Calculated properties

With PBE, we obtain for orthorhombic ordered PdGe$_{0.5}$Si$_{0.5}$ in Pmc2$_1$ a density of states N(E) averaged over approximately E$_F$ ± 0.2 eV of 0.297 states/eV per atom.
Calculations on monoclinic Pd$_4$CaSrAs$_4$ in C2/m with PBEsol yield a density of states N(E) averaged over approximately E$_F$ ± 0.2 eV of 0.381 states/eV per atom.
With PBEsol, we obtain for monoclinic Te in C2/m (remark: doubtful: the k-mesh, or the interpolation on it, may be too coarse) a density of states N(E) averaged over approximately E$_F$ ± 0.2 eV of 0.363 states/eV per atom.
Calculations on trigonal NiCoSe$_2$ in P$\bar{3}$m1 ((0001) biaxial strain, ε = +2%) with WC yield a density of states N(E) averaged over approximately E$_F$ ± 0.2 eV of 0.836 states/eV per atom and a mean Fermi speed of 3.342 10⁵ m/s.
Calculations on hexagonal Bi$_2$Ag in P6/mmm with PBEsol yield a density of states N(E) averaged over approximately E$_F$ ± 0.2 eV of 0.431 states/eV per atom and a mean Fermi speed of 9.608 10⁵ m/s.
With r2SCAN, we obtain for trigonal FeCrTe$_2$ in P$\bar{3}$m1 a density of states N(E) averaged over approximately E$_F$ ± 0.2 eV of 0.409 states/eV per atom, a mean Fermi speed of 4.342 10⁵ m/s, a spin polarization near the Fermi level of 77.15 % and a largest local spin magnetic moment μ$_{spin}$ of 3.452 μB.
With PBE, we obtain for PbBi in Pm-3m a density of states N(E) averaged over approximately E$_F$ ± 0.2 eV of 0.623 states/eV per atom, a mean Fermi speed of 11.03 10⁵ m/s and an E − E(C2/m) of -41.42 meV/atom.
Calculations on Sr2RuNbO6 in P4/mmm (at 1.5 GPa) with revPBE yield a density of states N(E) averaged over approximately E$_F$ ± 0.2 eV of 0.286 states/eV per atom and a largest local spin magnetic moment μ$_{spin}$ of 0.000 μB.
Calculations on SnCu in P4/mmm with PBE yield a density of states N(E) averaged over approximately E$_F$ ± 0.2 eV of 0.394 states/eV per atom, a mean Fermi speed of 12.01 10⁵ m/s, an elastic tensor component C$_{11}$ of 76.97 GPa, an elastic tensor component C$_{12}$ of 60.70 GPa, an elastic tensor component C$_{13}$ of 74.08 GPa and an elastic tensor component C$_{33}$ of 78.80 GPa.
Calculations on orthorhombic TaHf in Cmmm with RPBE yield a density of states N(E) averaged over approximately E$_F$ ± 0.2 eV of 1.569 states/eV per atom and a mean Fermi speed of 4.275 10⁵ m/s.
Calculations on monoclinic Pb$_3$AgAu in C2 (-3% axial strain in the [001] direction) with r2SCAN yield a density of states N(E) averaged over approximately E$_F$ ± 0.2 eV of 0.407 states/eV per atom, a strain energy E$_s$ of -0.539 meV/atom and a uniaxial stress (tension positive) of 0.388 GPa.
With r2SCAN, we obtain for AgScO2 in P4/mmm (remark: doubtful) a density of states N(E) averaged over approximately E$_F$ ± 0.2 eV of 0.238 states/eV per atom.
Calculations on monoclinic RhRu in C2 (16 GPa) with r2SCAN yield a density of states N(E) averaged over approximately E$_F$ ± 0.2 eV of 0.856 states/eV per atom.
With PBEsol, we obtain for CaHfAg2Sn4 in P4/mmm (-1.5% uniaxial strain along [110]) a density of states N(E) averaged over approximately E$_F$ ± 0.2 eV of 0.421 states/eV per atom, a strain energy E$_s$ of 1.684 meV/atom and a uniaxial stress (tension positive) of -1.549 GPa.
With PBE, we obtain for trigonal SiNbAlC in P$\bar{3}$m1 a density of states N(E) averaged over approximately E$_F$ ± 0.2 eV of 0.424 states/eV per atom.
Calculations on tetragonal Ge$_3$C in P$\bar{4}$m2 with PBE yield a density of states N(E) averaged over approximately E$_F$ ± 0.2 eV of 0.102 states/eV per atom.
With PBE, we obtain for PbSiGe2 in Pmm2 (+4.5% uniaxial strain along [100]) (remark: doubtful) a density of states N(E) averaged over approximately E$_F$ ± 0.2 eV of 0.116 states/eV per atom.
With r2SCAN, we obtain for monoclinic Ta$_2$Se$_5$ in C2/m (remark: doubtful) a density of states N(E) averaged over approximately E$_F$ ± 0.2 eV of 0.072 states/eV per atom.
With PBEsol, we obtain for monoclinic Ti$_2$Ni$_3$PtSi$_2$ in Pm a density of states N(E) averaged over approximately E$_F$ ± 0.2 eV of 0.469 states/eV per atom.
Calculations on tetragonal SnRh$_2$V in I4/mmm with SCAN yield a density of states N(E) averaged over approximately E$_F$ ± 0.2 eV of 0.688 states/eV per atom, a mean Fermi speed of 3.108 10⁵ m/s, a spin polarization near the Fermi level of 59.15 % and a largest local spin magnetic moment μ$_{spin}$ of 1.608 μB.
Calculations on an atomically thin sheet of ZrHfSe$_2$Te$_2$ (uniaxial Δa/a$_0$ = -2%, with a the shortest lattice vector) with PBE yield a density of states N(E) averaged over approximately E$_F$ ± 0.2 eV of 0.180 states/eV per atom, a strain energy E$_s$ of 2.701 meV/atom and a uniaxial stress as force per unit width (positive for tension) of -0.852 N/m.
Calculations on ThIr2Si2 in P4/nmm (+1.5% biaxial strain in the (001) plane) with LAK yield a density of states N(E) averaged over approximately E$_F$ ± 0.2 eV of 0.432 states/eV per atom.
With PBEsol+U, we obtain for cubic WSe$_3$ in Pm$\bar{3}$m a density of states N(E) averaged over approximately E$_F$ ± 0.2 eV of 0.649 states/eV per atom.
With PBE, we obtain for hexagonal Co$_6$WTa in P$\bar{6}$m2 (spin-polarized, FM) a density of states N(E) averaged over approximately E$_F$ ± 0.2 eV of 0.870 states/eV per atom, a spin polarization near the Fermi level of 12.81 % and a largest local spin magnetic moment μ$_{spin}$ of 0.365 μB.